1. the gas-phase protolysis Mo(CH3O)2Cl3 + CH3OH → Mo(CH3O)3Cl2 + HCl: ωB97X-D3(BJ) length of the new molybdenum–oxygen bond in the first reaction product 1.81 angstrom, Mayer bond order between the newly bonded Mo and O atoms in the first product 1.05, Hirshfeld atomic charge of molybdenum in product 1 0.84 e, H-Cl bond length in the second product (bond formed by the reaction) 1.28 angstrom, second-product Mayer bond order for the newly created H–Cl bond 0.99